DFT results

At the r²SCAN molecular dynamics level, the recoil ejection of Cl from the surface of clean Al(110) + 4.4 Cl/nm² (T = 0 K, cell area A = 0.90 nm², E$_{recoil}$ = 4.973 eV, outward and ⊥ surface, outermost Cl bound to 1 surface Al, single trajectory) shows a Cl restoring force (t = 116.24 fs) of 0.28 eV/Å.